formula; symmetry; method; result; experiment
cubic AlAuV6; #200; r2SCAN; "mass density 7.71 g/cm³; formation energy with respect to competing phases 39 meV per atom; atomisation energy per atom 4.54 eV/atom; DOS at the Fermi level 1.20 per eV per atom"; -
triclinic Na5Mn2C2O14P2; #2; r²SCAN+U; "mass density 2.93 g/cm³; formation energy with respect to competing phases 0 meV per atom"; -
tetragonal GaKTe2; #122; r2SCAN; "mass density 4.15 g/cm³; formation energy with respect to competing phases 35 meV per atom; atomisation energy per atom 2.87 eV/atom"; -
rhombohedral Pt2RhLa; #166; r2SCAN; "mass density 13.91 g/cm³; formation energy with respect to competing phases 16 meV per atom; atomisation energy per atom 6.07 eV/atom; DOS at the Fermi level 0.66 per eV per atom"; -
orthorhombic Ga3Pt2Ba; #63; r2SCAN; "mass density 10.21 g/cm³; formation energy with respect to competing phases 34 meV per atom; atomisation energy per atom 4.44 eV/atom; DOS at the Fermi level 0.37 per eV per atom"; -
hexagonal Pd5Ba; #191; r2SCAN; "mass density 9.58 g/cm³; formation energy with respect to competing phases -15 meV per atom; atomisation energy per atom 4.12 eV/atom; DOS at the Fermi level 0.91 per eV per atom"; density = 9.66 g/cm³ (CaCu5 type, X-ray density, X-ray powder diffraction)
Y6GaS4; Cmcm; r²SCAN+rVV10; "mass density 4.86 g/cm³; formation energy with respect to competing phases -5 meV per atom; atomisation energy per atom 5.62 eV/atom; DOS at the Fermi level 0.48 per eV per atom"; -
tetragonal In3ScS6; #141; r²SCAN+rVV10; "mass density 4.13 g/cm³; formation energy with respect to competing phases 26 meV per atom; atomisation energy per atom 4.15 eV/atom"; -